Calculated properties

formula & symmetry & theory & result \\
\hline
Li2Pb2US6 & C2/m & r2SCAN+rVV10 & electric field gradient V$_{zz}$ at Li -0.092 ×10²¹ V/m²; Li quadrupolar asymmetry parameter η$_Q$ 0.49; unsigned quadrupole coupling constant (QCC) of Li 0.089 MHz; highest nuclear quadrupole resonance frequency of lithium 0.046 MHz; electric field gradient V$_{zz}$ at Pb 10.9 ×10²¹ V/m²; Pb quadrupolar asymmetry parameter η$_Q$ 0.15 \\
HfMnSb & Pnma & DFT (r2SCAN) & largest on-site spin moment (sphere-integrated) 3.37 μB; average spin splitting in the highest 1 eV of occupied states 0.058 eV; mean spin splitting ⟨ΔE$_s$⟩ of the empty bands (lowest 1 eV) 0.080 eV; maximum current spin polarization 8 %; altermagnetic stabilisation energy, min E$_{other}$ − min E$_{AM}$ 24 meV per magnetic atom \\